Simulation summary

## defect stannite Ga$_{2}$ZnS$_{4}$
DFT (r2SCAN) results
heat of formation: -0.89 eV/atom

## cubic Zn$_{4}$GeSiO$_{8}$ in F$\bar{4}$3m, no. 216
hybrid DFT (HSE06) results
calculated minimum direct band gap: 3.95 eV